Calculated properties

Crystal; Space group; Case; Method; Remark; Result; experiment
CuIrO4; I41md; (110) surface plane, 4.4 Å thick; r²SCAN; -; surface energy 1.19 J/m^2; -
Al2InSc3N6; P2/m; neutral aluminum-on-scandium antisite defect (site 1 of 2), 24-site supercell; r²SCAN; -; "average outward displacement of the defect's nearest neighbors -0.080 angstrom; largest displacement magnitude among host-lattice atoms 0.118 angstrom"; -
Sr4Se3; C2/m; -; PET-OMAD-S (machine-learned potential); -; volume 33.5 Å³ per atom; -
hexagonal Ga2S3; -; substitutional arsenic on the gallium site (site 1 of 2), 1 in every 12 substituted; PBEsol; -; ΔE_sub 2.11 eV; -
Al2SrS4; Cccm; substitutional tin on the aluminum site, 1 in every 12 substituted; CAM-B3LYP; doubtful; calculated maximum gap around the Fermi energy 3.604 eV; -
B2 GaCo; Pm-3m; substitutional tungsten on the gallium site, 1 in every 16 substituted; r²SCAN; -; "average DOS within approximately ±0.4 eV of the Fermi level 0.445 states/eV per atom; DOS spin polarization near EF 23.63 %; total spin magnetic moment of the cell 8.017 μB; max. atomic spin moment ms 0.753 μB"; -
GaZnAgTe3; Cm; -; SCAN; -; calculated Eg (direct) 0.239 eV; -
Ga3Mn3Pt2PdBa3; Cm; -; PBEsol; -; heat of formation -0.34 eV atom⁻¹; -
Zn7S5SeTe; R3m; neutral vacant zinc site (site 2 of 7), relative to the pure elements, supercell of 42 atoms; r2SCAN+D3(BJ); doubtful: it includes the strain energy of another functional's geometry; E_f 2.97 eV; -
zinc-blende AlAs; F-43m; (110) surface plane, 8.0 Å thick; r²SCAN; -; conduction band minimum below the vacuum level 4.14 eV; AlAs (F-43m): electron affinity 3.5 eV (approximate value)
In2S3; I41/amd; Ge substituting for In (site 1 of 3), 1 in 16; r²SCAN; -; ΔE_sub 1.96 eV; -
Zn3La2Ca; P4/mmm; -; r²SCAN; -; "a 3.737 angstrom; c 11.15 angstrom"; -